Computed values

formula, method, remark, result
"crystalline Nb on top of a-ZrO2, interfacial oxygen 4.5 nm⁻²", r2SCAN with HSE06 band edges, a learned potential made the glass; doubtful, hole Schottky barrier 3.956 eV
a-Sc0.7Si0.3ON0.43 on GaN, r2SCAN with hybrid band edges, a learned potential made the glass, "valence band offset (VBO, hole barrier) -0.036 eV"